First-principles data

DFT (r2SCAN) run on AgCuCdSiS4 (space group I-4), (001) surface finished: specific surface energy = 0.35 J/m^2
DFT (r2SCAN) run on (001) Sc2MgGa2 surface (space group P4/mbm) finished: specific surface energy = 1.51 J/m^2
DFT (r2SCAN) run on Ti4WIr3 (space group Im-3m), (321) surface finished: specific surface energy = 2.61 J/m^2
DFT (r2SCAN) run on CuGeAsSe (space group Pmn21), (001) surface finished: specific surface energy = 0.56 J/m^2
r²SCAN+rVV10 run on (311) La2CdSe4 surface (space group Fd-3m) finished: specific surface energy = 0.62 J/m^2
r²SCAN+rVV10 run on (011) Ba2GeAs2 surface (space group P21/c) finished: specific surface energy = 0.67 J/m^2
r²SCAN+rVV10 run on RuIn3Al8Sb12 (space group P1), (11-1) surface finished: specific surface energy = 0.72 J/m^2
DFT (r2SCAN) run on (111) Hf2Ga2Al surface (space group Fdd2) finished: specific surface energy = 1.92 J/m^2